DFT results

Within harmonic transition-state theory on rev-vdW-DF2, the reaction Si(CH3)3(N(C(CH3)(NCH(CH3)2))(CH(CH3)2))* → Si(CH3)2(N(C(CH3)(NCH(CH3)2))(CH(CH3)2))* + CH3* on Cu(111) (remark: this method missed its lab check on barriers; the surface itself rearranges) is found to have a log10(k$_f$/s⁻¹) at 200 °C of -11.4, a log10(k$_f$/s⁻¹) at 300 °C of -7.5, a log10(k$_f$/s⁻¹) at 400 °C of -4.8, a log10(k$_{rev}$/s⁻¹) at 300 °C, per site at unit coverages of -3.9 and a log₁₀ of the surface reaction probability per collision from the gas phase at 300 °C of -18.2.
the reaction SiICH3* → SiCH3* + I* on Si-terminated Mo3Si(110) was studied in harmonic transition-state theory on RPBE//rev-vdW-DF2, where its log10(k$_f$/s⁻¹) at 200 °C equals 12.0, its log10(k$_f$/s⁻¹) at 300 °C equals 12.1, its log10(k$_f$/s⁻¹) at 400 °C equals 12.2 and its log10(k$_{rev}$/s⁻¹) at 300 °C, per site at unit coverages equals 9.8.
Within harmonic transition-state theory on r2SCAN+rVV10//rev-vdW-DF2, the reaction C2* → 2 C* on Si-terminated tetragonal MoSi2(112) (remark: the same calculation in rev-vdW-DF2 missed its lab check on barriers; the surface itself rearranges; a much lower path may exist) is found to have a log10(k$_f$/s⁻¹) at 200 °C of -9.0, a log10(k$_f$/s⁻¹) at 300 °C of -5.1, a log10(k$_f$/s⁻¹) at 400 °C of -2.4 and a log10(k$_{rev}$/s⁻¹) at 300 °C, per site at unit coverages of -0.2.
the reaction MoCpN(CO)2* → MoN(CO)2* + (Cp)* on Mo(110) was studied in harmonic transition-state theory on rev-vdW-DF2 (remark: this method missed its lab check on barriers; only an estimate, as no saddle converged), where its log10(k$_f$/s⁻¹) at 200 °C equals -10.0, its log10(k$_f$/s⁻¹) at 300 °C equals -5.9, its log10(k$_f$/s⁻¹) at 400 °C equals -3.0 and its log10(k$_{rev}$/s⁻¹) at 300 °C, per site at unit coverages equals -1.4.
Within harmonic transition-state theory on rev-vdW-DF2, the reaction Ru(dmpd)* → Ru* + dmpd* on Ru(10-11) (dmpd: 2,4-dimethylpentadienyl) (remark: this method missed its lab check on barriers; no saddle, as the path falls straight to the products) is found to have a log10(k$_f$/s⁻¹) at 200 °C of 9.2, a log10(k$_f$/s⁻¹) at 300 °C of 9.9, a log10(k$_f$/s⁻¹) at 400 °C of 10.4 and a log10(k$_{rev}$/s⁻¹) at 300 °C, per site at unit coverages of 8.4.
the PtCl₂(CO)₂(a) + SiH₃(a) → PtCl(CO)₂(a) + SiH₃Cl(a) step at the silicon-terminated (011) plane of PtSi (indexed with b < a < c) was studied in harmonic transition-state theory on optB88-vdW//rev-vdW-DF2 (remark: the same calculation in rev-vdW-DF2 missed its lab check on barriers; a pose with a barely broken bond is lower; the barrier may be far too high, as the path may not begin at the reactant's lowest pose; further bonds break past the saddle), where its log10 of the forward rate coefficient in s⁻¹ per surface site at 200 °C, for unit coverages of the reactants equals 8.1, its log10 of the forward rate coefficient in s⁻¹ per surface site at 300 °C, for unit coverages of the reactants equals 8.8 and its log10 of the forward rate coefficient in s⁻¹ per surface site at 400 °C, for unit coverages of the reactants equals 9.2.
the reaction CH2C* → CH2* + C* on N-terminated ε-TaN(10-11) was studied in harmonic transition-state theory on rev-vdW-DF2 (remark: this method missed its lab check on barriers), where its log10(k$_f$/s⁻¹) at 200 °C equals -7.9, its log10(k$_f$/s⁻¹) at 300 °C equals -4.2, its log10(k$_f$/s⁻¹) at 400 °C equals -1.6 and its log10(k$_{rev}$/s⁻¹) at 300 °C, per site at unit coverages equals -1.4.
the reaction CH3CHCH2* → CH3CCH2* + H* on N/Ti-terminated TiN(100) was studied in harmonic transition-state theory on rev-vdW-DF2 (remark: this method missed its lab check on barriers), where its log10(k$_f$/s⁻¹) at 200 °C equals -1.8, its log10(k$_f$/s⁻¹) at 300 °C equals 0.7, its log10(k$_f$/s⁻¹) at 400 °C equals 2.4, its log10(k$_{rev}$/s⁻¹) at 300 °C, per site at unit coverages equals 8.7 and its log₁₀ of the surface reaction probability per collision from the gas phase at 300 °C equals -11.5.